{"compound": "O⁻ formation from gaseous RuO₂(OH) by electron-induced ion-pair dissociation, leaving RuO(OH)⁺", "method": "PBE0-D3(BJ)//ωB97X-D3(BJ)", "remark": "not checked against measurements", "0 K thermochemical limit for the reaction [eV]": 11.71}
{"compound": "h-BN-like AlN with 8.33% Sc substitution on the cation sublattice, layers constrained to be planar", "system": "clamped to the wurtzite phase's (0001) plane at +1% biaxial strain, one quasi-random Al44Sc4N48 cell", "method": "r2SCAN+rVV10", "cell volume normalized per cation site [Å³]": 19.04, "c/a ratio": 1.376, "in-plane film stress, averaged over the two in-plane directions (tensile > 0) [GPa]": -26.0}
{"compound": "a-InGaZnO (In:Ga:Zn = 1:3:2)", "system": "O atom (bonded to 1 In, 1 Ga and 2 Zn; 2.56 Å from the defect) at interstitial H (charge -1; as H on metal; nearest metals Zn at 1.6 Å, Ga at 2.2 Å, Zn at 2.7 Å, Ga at 2.9 Å and In at 3.0 Å)", "method": "r2SCAN meta-GGA", "remark": "not checked against measurements; a learned potential made the glass; usually not the lowest form at this charge; without the cell's charged background, about 0.2 eV higher per unit of positive charge; with the core hole its sign may differ", "initial-state O 1s core-level binding energy shift relative to the O average in the defect-free film [eV]": 0.69, "initial-state ΔBE(O 1s) vs. the same atom without the defect [eV]": -0.01}
{"compound": "Si", "system": "point defect Yᵢ, in its lowest form at each charge", "method": "HSE06 hybrid DFT", "remark": "the spin is unsure", "defect level E(+2/+1) − E_v, hydrostatic strain with ΔV/V₀ = -1.5% [eV]": 0.585, "defect level E(+2/+1) − E_v, hydrostatic strain with ΔV/V₀ = +1.5% [eV]": 0.630, "(+2/+1) transition level above the valence band maximum under -2% biaxial (001) in-plane strain, for the lowest-energy orientation [eV]": 0.443, "(+2/+1) transition level above the valence band maximum under +2% biaxial (001) in-plane strain, for the lowest-energy orientation [eV]": 0.497, "(+2/+1) charge transition level above the VBM at -1% strain under uniaxial stress along [110], most favorable defect orientation [eV]": 0.520, "(+2/+1) charge transition level above the VBM at +1% strain under uniaxial stress along [110], most favorable defect orientation [eV]": 0.564}
{"compound": "CCC* dissociation into C2* and C* on the Si-terminated NbSi₂(10-12) surface", "method": "rev-vdW-DF2", "remark": "the saddle has no imaginary mode on a rigid slab; the barrier may be too low, as DFT didn't follow the whole path", "breaking C–C bond length in the transition state [Å]": 2.49, "net Bader charge of the adsorbate at the transition state [e]": -4.13, "zero-point energy correction to the forward activation energy [eV]": -0.06}
{"compound": "gas-phase reaction Si(NCO)4 + HF → SiF(NCO)3 + HNCO", "method": "transition-state theory on PBE0-D3(BJ)", "remark": "not checked against measurements; the barrier from the reactants' complex may be much higher", "log10 of the pseudo-first-order rate coefficient (s⁻¹) at 200 °C under 100 Pa of the co-reactant": -8.2, "log10 of the pseudo-first-order rate coefficient (s⁻¹) at 300 °C under 100 Pa of the co-reactant": -6.3, "log10 of the pseudo-first-order rate coefficient (s⁻¹) at 400 °C under 100 Pa of the co-reactant": -5.0}
{"compound": "Al(CH₃CH(CH₂)CH₃)2Cl* → Al(CH₃CH(CH₂)CH₃)2* + Cl* on the Al-terminated Al₃Ta(110) surface", "method": "rev-vdW-DF2", "remark": "this method puts whole depositions too far uphill; a pose with a barely broken bond is lower", "reaction energy relative to isolated adsorbed species, without coadsorbate interactions [eV]": 0.37}
{"compound": "amorphous MoO₃ with 4.1 × 10¹⁴ OH/cm² (model of Mo native oxide)", "system": "reaction SiMe2(NMe2)2 → SiMe2(NMe2)* + NMe2* (SiMe2(NMe2)2 = bis(dimethylamino)dimethylsilane), 1.46 nm² cell", "method": "rev-vdW-DF2//r2SCAN+rVV10", "remark": "not checked against measurements; one patch of a glass that a learned potential made", "reaction energy to the adsorbed products, relative to the separated reactants [eV]": -1.40}
{"compound": "Si-Si scission by HF(aq) (Si model cluster: Si(SiH₃)F₂-SiH₃)", "system": "3 further explicit waters, etchant at 1 mol/L, associative path", "method": "r2SCAN-D4/SMD//B3LYP-D4", "remark": "this method missed its lab check", "maximum Gibbs energy rise from the reactants or any minimum to a later transition state at 25 °C [kJ mol⁻¹]": 65.5, "log₁₀(k_TST/s⁻¹) per bond (25 °C, [etchant] = 1 M)": 1.3}
{"compound": "H₂O₂ on the bare tungsten (110) surface", "system": "coverage 0.88 per nm², reacted: split into 2 × OH (on W), 1 O-O bond opened", "method": "RPBE", "remark": "the same calculation in r2SCAN+rVV10 missed its lab check; other products may be lower", "adsorption energy of the reacted state relative to the gas-phase molecule (negative if exothermic) [eV]": -5.09}
{"compound": "Sc/Nb co-substituted Pca2₁ ZrO₂ (Sc on 6.25% of cation sites, Nb on 6.25% of cation sites)", "system": "stress-free, one quasi-random Zr28Sc2Nb2O64 cell, single domain, axis 1 the long one and 3 along the polarization as counted from fluorite", "method": "r2SCAN meta-GGA", "remark": "not checked against measurements", "second-order elastic constant C11 [GPa]": 335, "second-order elastic constant C22 [GPa]": 380, "second-order elastic constant C33 [GPa]": 375, "second-order elastic constant C23 [GPa]": 123, "second-order elastic constant C13 [GPa]": 94, "second-order elastic constant C12 [GPa]": 126}
{"compound": "unpassivated Ge(111)-2×2 surface with germanium adatoms", "system": "reaction SiH3CH3(g) → SiH2CH3* + H* (dissociative adsorption; SiH2CH3 goes to the Ge rest atom and H to the Ge adatom) at an adatom and the nearest rest atom (bare Ge and bare Ge), 1.66 nm² cell", "method": "rev-vdW-DF2//r2SCAN+rVV10", "remark": "not checked against measurements", "ΔE_ads before reaction (negative if bound) [eV]": -0.26, "reaction energy relative to the separated reactants [eV]": -0.63}
{"compound": "initially bare bixbyite In2O3(111), after replacing 6.8 O per nm² by S", "system": "1.78 nm² cell", "method": "r2SCAN+rVV10", "n_bb,broken per simulation cell": 0.0}
{"compound": "the aqueous conversion of [RuO3(OH)(H2O)]⁻ (trigonal bipyramidal, triplet) to [RuO2(OH)3]⁻ (trigonal bipyramidal, triplet)", "system": "balanced by liquid water", "method": "ωB97M-V/SMD//B3LYP-D4 with 12 explicit outer waters and a learned potential's vibrations", "remark": "not checked against measurements; unsure by about 10 kJ/mol", "standard ΔG at 25 °C [kJ mol⁻¹]": 16.0}
{"compound": "short-circuited Ir(110)/Pca2_1-Hf₀.₅Zr₀.₅O₂(001)/Ir(110) heterostructure", "system": "8 cation planes thick, ordered alloy, fcc Ir strained to fit the film, abrupt single-domain model, polarization counted from cubic fluorite, at the interface that the polarization points away from", "method": "r2SCAN+rVV10", "remark": "not checked against measurements", "areal density of contacts between oxygen in the film and iridium in the electrode [per nm²]": 10.1, "length of the shortest contact between oxygen in the film and iridium in the electrode [Å]": 1.96, "average contact length d_avg from oxygen in the film to iridium in the electrode [Å]": 2.06, "areal density of contacts between zirconium in the film and iridium in the electrode [per nm²]": 10.1, "length of the shortest contact between zirconium in the film and iridium in the electrode [Å]": 2.97, "average contact length d_avg from zirconium in the film to iridium in the electrode [Å]": 3.45}
{"compound": "the reaction SiHCl3* → SiHCl2* + Cl* on Mo(111)", "method": "harmonic transition-state theory on rev-vdW-DF2", "remark": "this method missed its lab check on barriers; it probably has a faster way to split; the saddle is mainly another motion than the bond's breaking", "log10 of the forward rate coefficient in s⁻¹ at 200 °C": 10.1, "log10 of the forward rate coefficient in s⁻¹ at 300 °C": 10.5, "log10 of the forward rate coefficient in s⁻¹ at 400 °C": 10.8, "300 °C reverse rate constant per site at unit coverages, log10(k/s⁻¹)": -14.5, "log10 of the probability of reaction per surface impingement from the gas at 300 °C": -0.1}
{"compound": "the reactant complex of the gas-phase reaction Al(CH3CH(CH3)O)(CH3)2 + Si(O)(OSiH3)3 → Al(CH3C(CH3)O)(CH3)2 + Si(OH)(OSiH3)3", "system": "doublet; second reactant: a molecular model of a non-bridging oxygen, which is an Si-O radical; surface modeled: silica", "method": "ωB97M-V//ωB97X-D3(BJ)", "remark": "not checked against measurements", "enthalpy relative to the separated reactants at 298 K [kJ mol⁻¹]": -279.7}
{"compound": "Ru(0001)-p(2×2)-O (θ = 1/4, hcp sites)", "system": "C atom (bonded to 3 H and C) of intact adsorbed BuOH, coverage 0.99 per nm²", "method": "RPBE ΔSCF on r2SCAN+rVV10 geometries", "remark": "its lab check passed, but had no case like this; the hole is probably overscreened in this small cell", "Fermi-referenced C 1s XPS binding energy calibrated to a single measured peak [eV]": 284.56}
{"compound": "isolated neutral Mg–Ni atom pair", "system": "lowest electronic state found, relative to the separate atoms", "method": "scalar-relativistic MP2", "remark": "not checked against measurements; far from CCSD(T), as second order isn't enough", "interaction energy at a separation of 1.3 Å [eV]": 10.89, "interaction energy at a separation of 1.4 Å [eV]": 6.272, "interaction energy at a separation of 1.5 Å [eV]": 3.242, "interaction energy at a separation of 1.6 Å [eV]": 1.197, "interaction energy at a separation of 1.8 Å [eV]": -1.109, "interaction energy at a separation of 2 Å [eV]": -2.030}
{"compound": "the reaction CH3CH(CH3)OH* → CH3CH(CH2)OH* + H* on Ir(111)", "method": "RPBE//rev-vdW-DF2", "remark": "not checked against measurements", "reaction energy relative to isolated adsorbed species, without coadsorbate interactions [eV]": 0.07}
{"compound": "a-InGaZnO (In:Ga:Zn = 2:1:3)", "system": "In atom (bonded to 6 O; 3.31 Å from the defect) at an O vacancy holding one H (charge +1; as H on metal; the missing O was bonded to 2 In and 1 Zn; nearest metals Zn at 1.8 Å, In at 2.0 Å, In at 2.3 Å, In at 3.3 Å and Zn at 3.5 Å)", "method": "r2SCAN meta-GGA", "remark": "such values missed their lab check, which had only other elements; a learned potential made the glass", "¹¹⁵In NMR quadrupolar coupling parameter C_Q [MHz]": -211, "electric-field-gradient (EFG) asymmetry η": 0.76}
{"compound": "PSG with a cation fraction P/(P + Si) of 1/9 (model Si₃₂P₄O₇₄)", "system": "reaction P-O + NH3 → P-NH2 + H-O of one molecule with one P-O bond, at one 1.56 Å bond picked as typical, with the attacked P bonded to 4 O, and the leaving O to 1 P and 1 Si at an angle of 143° to the bond, at the transition state", "method": "r2SCAN+rVV10", "remark": "the glass is a bond-switching model; the highest of 2 saddles; the H passes by way of another atom; a higher saddle may lie on the way", "imaginary frequency (rest of the glass fixed) [cm^-1]": 1109, "d(P–O) between the attacked and leaving atoms [Å]": 1.65, "d(P–N) between the attacked atom and the N from the molecule [Å]": 1.95, "distance between the N of the molecule and the transferred H [Å]": 1.36, "O(leaving)–H(transferred) distance [Å]": 3.23}
{"compound": "the Si vacancy on Hf/Si-terminated CuAl2-type Hf2Si(101)", "system": "ideal cut, lowest-energy termination", "method": "r2SCAN meta-GGA", "remark": "not checked against measurements; uses lower magnetic states in which it wasn't relaxed; this ideal face wouldn't be stable in equilibrium", "Vineyard hopping prefactor ν, [-1-11] direction [THz]": 49, "magnitude of the imaginary frequency at the saddle point, along [-1-11] [THz]": 1.9}
{"compound": "SiH₄ on an initially clean, non-crystalline HfO₂ surface", "system": "coverage 0.84 per nm², intact", "method": "ωB97M-V//r2SCAN+rVV10", "remark": "not checked against measurements; one small patch, and a learned potential made the glass; at best metastable, as a reacted form is lower in r2SCAN+rVV10", "adsorption energy (negative if bound) [eV]": -0.87}
{"compound": "an O vacancy in amorphous In-Ga-Zn oxide (In:Ga:Zn = 2:1:1)", "system": "mean over O sites bonded to 2 Ga + 1 Zn", "method": "r2SCAN meta-GGA", "remark": "a learned potential made the glass; not checked against measurements", "energy referenced to the average over O sites, charge +2 [eV]": 0.05}
{"compound": "gaseous MoCl5(SMe2)", "method": "ωB97M-V//PBE0-D3(BJ)", "ground-state spin multiplicity, M = 2S + 1": 2}
{"compound": "heavily aluminum-doped Si₃Ge (P-4m2) with 4.17% silicon-site substitution (1.5×10²¹ cm⁻³)", "system": "ordered alloy, periodic array of neutral dopants, site beside 2 Si and 2 Ge, at the undoped r2SCAN lattice, site symmetry mm2, no spin-orbit coupling", "method": "r2SCAN meta-GGA", "remark": "the same calculation in HSE06 missed its lab check; another form is close in energy, and other methods may prefer it", "hole optical mass from rigid-band filling of the pure host to the same carrier concentration [m0]": 0.373, "unscreened free-carrier plasma energy from rigid emptying of the undoped host's valence bands to the same hole concentration [eV]": 2.36}
{"compound": "gaseous SnH2Et2", "system": "name: diethyldihydridotin", "method": "B2GP-PLYP-D3(BJ)//ωB97X-D3(BJ)", "remark": "not checked against measurements; the ion is at best metastable", "electron affinity E(optimized neutral) − E(optimized anion) [eV]": -0.71, "anion vertical detachment energy [eV]": 0.87}
{"compound": "the transition state of the gas-phase abstraction Pt(MeCp)(CH3)3 + H → Pt(cyclo[C(CH2)CHCHCHCH])(CH3)3 + H2", "system": "doublet path", "method": "ωB97X-D3(BJ)", "d(C–H) of the breaking bond [Å]": 1.32, "breaking-bond C-H MBO": 0.51, "H–H distance of the bond being formed [Å]": 0.97, "MBO of the forming H–H bond": 0.48}
{"compound": "the aqueous cleavage of the Si-H bond of Si(SiH3)3-H (a cluster model of silicon) by HO2⁻ (keeping its O-O bond)", "system": "3 further explicit waters, etchant at 1 mol/L, associative path", "method": "PBE0-D3(BJ)/SMD//B3LYP-D4", "remark": "this method missed its lab check", "maximum Gibbs energy rise from the reactants or any minimum to a later transition state at 25 °C [kJ mol⁻¹]": 74.5, "log₁₀(k_TST/s⁻¹) per bond (25 °C, [etchant] = 1 M)": -0.3}
{"compound": "8-formula-unit CaTiO₃ perovskite supercell with 1 Mg substituted for Ca", "system": "stress-free, space group Pm, pseudocubic axes a ≤ b ≤ c, single domain at 0 K and fixed strain", "method": "DFT (PBEsol)", "remark": "the same calculation in r2SCAN+rVV10 missed its lab check; the cell is polar, so this may be a frozen ferroelectric's response; r2SCAN+rVV10 overestimates undoped CaTiO3's permittivity", "effective k value along b over ±1 MV/cm": 160, "field-induced polarization along b at 1 MV/cm [μC cm⁻²]": 14.11, "volumetric capacitive energy density at 1 MV cm⁻¹ along b [J/cm³]": 5.99}
{"compound": "Al(CH₃)₃ on Al/Ni-terminated NiAl(110) in the presence of preadsorbed chlorine (7.5 × 10¹⁴ atoms/cm²)", "system": "0.94 nm² cell", "method": "rev-vdW-DF2", "remark": "this method missed its lab check on clean surfaces", "adsorption energy E_ads (negative = bound) [eV]": -0.57}